## YAl₂BN₄ (space group Amm2, #38)
PBE+D3(BJ) results
density of states within about 0.4 eV of the Fermi level: 0.113 states/eV per atom

## WReS₃Se (space group Cm, #8)
DFT-LDA results
density of states within about 0.4 eV of the Fermi level: 0.394 states/eV per atom

## TaCuAl₁₀ (space group R3̄, #148), uniaxial [0001] strain of -1%
DFT (PBEsol) results
density of states within about 0.4 eV of the Fermi level: 0.414 states/eV per atom
energy relative to the unstrained cell: 0.778 meV/atom
uniaxial stress, positive in tension: -1.605 GPa

## La3FeAl2O9 (space group P4/mmm), at 12 GPa
revPBE results
density of states within about 0.4 eV of the Fermi level: 0.173 states/eV per atom
spin polarisation near the Fermi level: -61.22 %